Computed values

rhombohedral Ag2O6TeZr (space group R-3)
functional: harmonic phonons in HSE06 (as a correction to r2SCAN's)
⟨ω_ph⟩ (HSE06): 317 1/cm
HSE06 zero-point energy: 59.0 meV/atom
lowest phonon frequency at cell-doubling wavevectors (HSE06, negative if imaginary): 65 1/cm
maximum phonon frequency (HSE06): 844 1/cm
HSE06-calculated single-axis √⟨u²⟩ of Zr at T = 0 K: 0.0324 Å
average force constant of zirconium (HSE06): 288 N/m

alpha-O3SiSr (space group C2/c)
functional: harmonic phonons in HSE06 (as a correction to r2SCAN's)
⟨ω_ph⟩ (HSE06): 433 1/cm
HSE06 zero-point energy: 80.6 meV/atom
lowest phonon frequency at cell-doubling wavevectors (HSE06, negative if imaginary): 60 1/cm
maximum phonon frequency (HSE06): 1156 1/cm
HSE06-calculated single-axis √⟨u²⟩ of O at T = 0 K: 0.0598 Å
average force constant of oxygen (HSE06): 309 N/m

AlTaO4 (space group Pbcn)
functional: harmonic phonons in HSE06 (as a correction to r2SCAN's)
⟨ω_ph⟩ (HSE06): 434.6 1/cm
HSE06 zero-point energy: 80.8 meV/atom
lowest phonon frequency at cell-doubling wavevectors (HSE06, negative if imaginary): 50 1/cm
highest phonon frequency calculated with HSE06: 879 1/cm

orthorhombic DyFeO3 (space group Pnma)
functional: harmonic phonons in HSE06 (as a correction to r2SCAN's, with PBEsol+U's Born charges)
⟨ω_ph⟩ (HSE06): 330 1/cm
HSE06 zero-point energy: 61.3 meV/atom
lowest phonon frequency at cell-doubling wavevectors (HSE06, negative if imaginary): 67 1/cm
maximum phonon frequency (HSE06): 669 1/cm
average force constant of iron (HSE06): 251.2 N/m